Task: estimate the DFT-r2SCAN result for Mg-site Hf in MgO (spin magnetic moments of 0 and 1 μB in charge states +2 and +1, respectively) (remark: from an extrapolated curve; such barriers missed their lab check, and real ones can be far lower).
Answer: height of the crossing point above the initial-state minimum in the configuration coordinate diagram, electron capture at q = +2 0.03 eV, Marcus-theory energy barrier to electron capture, initial charge +2 0.03 eV and Marcus-theory energy barrier to hole capture, initial charge +1 2.43 eV

Q: What does RPBE//r2SCAN+rVV10 give for the removal of one surface atom as H2O(g) on SrTiO$_{3}$(001) (tetragonal, SrO-terminated), bare before adsorption of 9.9 HCl per nm² (A = 1.21 nm² per surface cell) (remark: not checked against measurements; a rebuilt layer, which a real surface needn't reach; an upper bound)?
A: The ΔE$_{removal}$ at the most favorable site found, with any ligands drawn from the surface is 0.83 eV.

Task: estimate the r2SCAN+rVV10 result for the band of the Ir-O stretch of O bonded to Ir and Mo (2 modes per cell) at the reacting site after the step MoO2Cl2 → MoO2Cl* + Cl* on pristine Ir(111) (A$_{cell}$ = 1.0 nm²) (remark: such values missed their lab check in r2SCAN+rVV10; the product may have lower forms).
Answer: harmonic wave number of the lowest-energy mode in the band 358 cm-1 and highest harmonic frequency in the band 391 cm-1

Task: estimate the r2SCAN ΔSCF on r2SCAN+rVV10 geometries result for an N atom (bonded to 2 C and Hf, and to Hf of the surface; one of 2 alike) of intact adsorbed Hf(NMe2)4 on clean m-HfO$_{2}$(001) (surface coverage 0.95 nm⁻²) (remark: its lab check passed, but had no case like this; the surface is metastable, as it has a lower form; partly dissociated, with a bond stretched by over 18%; includes a rearrangement of the slab).
Answer: N 1s binding energy (referenced to the vacuum level of the adsorbate-free surface, calibrated to one measured line) 403.18 eV

Q: What does r2SCAN+rVV10 give for O on B's site beside O on N's site in free-standing monolayer h-BN (remark: the same atoms are lower as another defect; depends on the cell's size; not checked against measurements)?
A: The formation energy when neutral (from O2 gas, α-B and N2 gas) is 3.27 eV.

Q: What does transition-state theory on ωB97M-V//r2SCAN+rVV10 give for the reaction Ga(C2H5)3(g) → Ga(C2H5)2* + C2H5* (dissociative adsorption; Ga(C2H5)2 goes to the N atom and C2H5 to the In atom) at two bonded surface atoms (bare In and bare N) on clean InN (11-20) (lateral cell area of 1.40 nm²) (remark: r2SCAN+rVV10 missed its lab check on barriers)?
A: The log10 of the rate coefficient in s⁻¹ for crossing the barrier out of the adsorbed state at 400 °C is 10.9, the log10 of the rate coefficient in s⁻¹ for crossing the barrier out of the adsorbed state at 550 °C is 11.3 and the log10 of the rate coefficient in s⁻¹ for crossing the barrier out of the adsorbed state at 700 °C is 11.5.

Task: estimate the r2SCAN+rVV10 result for Pca2₁ Hf$_{0.5}$Zr$_{0.5}$O$_{2}$ with 6.25% Sc on cation sites and 3.12% Cl on anion sites (zero stress, single Hf$_{15}$Zr$_{15}$Sc$_{2}$O$_{62}$Cl$_{2}$ SQS, homogeneous polarization switching via Pbcm, O ions crossing the cation planes) (remark: not checked against measurements).
Answer: ferroelectric switching barrier 124.0 meV per formula unit, energy of the switched state referenced to the as-built state, dopants staying on the same sites 2.5 meV per formula unit and P$_{s}$ = ΔP/2 along the c axis 63.1 μC/cm²

Q: What does r2SCAN ΔSCF give for a Zn atom (neighbours O at 1.99, 2.06, 2.08, 2.10 and 2.27 Å; nearest metal In at 2.82 Å) in a-InZnO (In:Zn = 2:1) (quenched structure 4, no defects) (remark: not checked against measurements; a learned potential made the glass)?
A: The XPS chemical shift ΔE$_{b}$ of the Zn 2p level relative to its mean in the defect-free film is -0.12 eV.

Q: What does HISS give for interstitial H near the interface of SiO2 on Si(001) (0.6 Å into the amorphous SiO2 from interface 1, bonded to 2 Si at charge +1, bonded to 1 Si at charge -1) (remark: one site in one model; shallow levels aren't counted; its depth differs with its charge)?
A: The thermodynamically stable charge state with the Fermi level at the Si valence band maximum is 1 e and the stable charge q with the Fermi energy at the bottom of the Si conduction band is -1 e.

Task: estimate the DD-PBE0 on HSE06 geometries result for a C–Sn defect pair (C$_{\mathrm{O}}$–Sn$_{\mathrm{In}}$) in bixbyite In$_{2}$O$_{3}$ (charge 0, spin 1/2, on the In site with 6 O at a mean 2.18 Å, about C1 symmetry, nucleus: In with 5 O at 2.12 to 2.29 Å and 1 C at 2.40 Å, 2.4 Å from the atom with the most spin).
Answer: C$_{Q}$(¹¹⁵In) 148 MHz and net spin within the atom's Voronoi cell 0.065 electrons

Q: What does binary-encounter-Bethe (BEB) theory on G0W0 levels//ωB97X-D3(BJ) give for gaseous HCOOH (name: formic acid) (remark: not checked against measurements)?
A: The total ionisation cross section σ$_{ion}$ for 100 eV electrons is 5.42 Å², the total ionisation cross section σ$_{ion}$ for 200 eV electrons is 4.67 Å², the total ionisation cross section σ$_{ion}$ for 500 eV electrons is 2.93 Å² and the total ionisation cross section σ$_{ion}$ for 1000 eV electrons is 1.82 Å².

Q: What does DFT-HSE06 give for a Ge–Ge defect pair (Ge$_{\mathrm{Y}}$–Ge$_{\mathrm{Y}}$) in cubic Y$_{2}$O$_{3}$ (charge -1, spin 1/2, on the Y site with 6 O at a mean 2.28 Å and the Y site with 6 O at a mean 2.28 Å, about C1 symmetry, nucleus: Ge with 3 O at 1.92 to 2.03 Å, part of the defect, 3.73 Å from the atom with the most spin) (remark: this charge is never the stable one; the isotropic part lacks core polarization)?
A: The isotropic hyperfine coupling A$_{iso}$ of the ⁷³Ge nucleus is -0.80 MHz and the anisotropic ⁷³Ge hyperfine coupling constant b (A∥ = a + 2b) is -0.10 MHz.